First-principles data

Task: estimate the r2SCAN meta-GGA result for O substituting for N (ON) (next to 6 Nb) in Nb3Ta2HfN6 [P-6m2] (1 of 24 replaced).
Answer: density of states within about 0.4 eV of the Fermi level 0.190 states/eV per atom

Q: What does r2SCAN+D3(BJ) give for a neutral P vacancy (site 6 of 8) in In3Al5P8 [R3m] (48-atom cell, from the pure elements) (remark: doubtful: it includes the strain energy of another functional's geometry)?
A: The formation energy is 4.86 eV.

Task: estimate the HSE06 hybrid DFT result for In substituting for Zn (InZn) in ZnCu2SiSSe3 [Cm] (1 of 4 replaced).
Answer: calculated widest gap near the Fermi level 1.010 eV and calculated gap between filled and empty levels 0.000 eV

Q: What does DFT (PBEsol) give for a neutral Sb vacancy (site 1 of 3) in Au5Sb3 [Pmm2] (32-atom cell, Au-rich) (remark: doubtful: a reported test of magnetic order or of stability may not show what is said of it)?
A: The formation energy is 0.33 eV.

Q: What does HSE06 hybrid DFT give for VNaCs2O4 (010) [P21/m] (12.3 Å thick)?
A: The calculated band gap is 4.98 eV.

Task: estimate the HSE06 hybrid DFT result for Bi2Sc4O [I4/mmm].
Answer: calculated band gap 0.00 eV

Task: estimate the SevenNet-0+D3(BJ) (machine-learned potential) result for In2TeSe [P-6m2].
Answer: bulk modulus 28 GPa

Q: What does rVV10 give for a freestanding sheet of MoZrS2Te2 [Cm] (2-layer slab)?
A: The calculated band gap is 0.00 eV.